crystal	symmetry	system	functional	result
BaCu2O3	Cmmm	+1% biaxial strain parallel to (001)	GGA-PBEsol	mean density of states in a window of roughly ±0.2 eV centred on E_F 0.310 states/eV per atom; energy relative to the unstrained structure 2.551 meV per atom; average in-plane stress (σ_xx + σ_yy)/2 (tensile > 0) 3.128 GPa
O6TeW	-	free-standing 2D crystal	LDA+U	mean density of states in a window of roughly ±0.2 eV centred on E_F 0.584 states/eV per atom
SSc2	P63mc	under 3 GPa	GGA-PBEsol	mean density of states in a window of roughly ±0.2 eV centred on E_F 0.824 states/eV per atom
BiInSc	P4/nmm	-	vdW-DF2	mean density of states in a window of roughly ±0.2 eV centred on E_F 1.002 states/eV per atom